Task: estimate the r2SCAN meta-GGA result for Fe2LaC2 in Fddd.
Answer: Drude plasma energy ħΩ_p 2.80 eV, r.m.s. Fermi speed 2.99 ×10⁵ m/s, resistivity–mean free path product (ρλ) 19.8 ×10⁻¹⁶ Ω m², ω_p,min 1.83 eV, largest intraband plasma frequency 3.56 eV and resistivity–mean free path product along the best axis 13.3 ×10⁻¹⁶ Ω m²